DFT results

| formula | method | p-type doping limit relative to the valence band maximum [eV] | n-type Fermi-level pinning position below the conduction band edge [eV] |
|---|---|---|---|
| ilmenite-type magnesium titanate | the study of doping limits (r2SCAN, against HSE06's band edges) | 2.11 | 0.26 |